DFT results

At the PBEsol level, cubic Ba2SrWO6 (Fm-3m) shows a formation energy from the elements of -2.8 eV atom⁻¹.
According to r2SCAN, orthorhombic Ru3RhAl4 (Cmmm) has a unit-cell parameter a of 5.966 angstrom, a b of 8.420 angstrom, a c lattice constant of 4.214 angstrom, a mass density of 8.065 g/cm³ and a nearest-neighbor distance averaged over all atoms of 2.576 angstrom.
According to PBEsol+DMFT, rhombohedral Sr3Mn2O8 (R-3m) has a largest paramagnetic-state d-shell local moment at long times of 1.797 μ_B and an instantaneous d-shell moment (maximum over sites) of 2.282 μ_B.
According to vdW-DF3-opt2, 3R-niobium disulfide (applied [11-20]–[1-100] shear of +1.5%) has an electronic density of states near the Fermi level (within about 0.2 eV) of 0.932 states/eV per atom, a mean Fermi velocity ⟨vF⟩ of 2.290 10⁵ m/s, a strain energy per atom of 0.773 meV/atom and a τ of 0.867 GPa.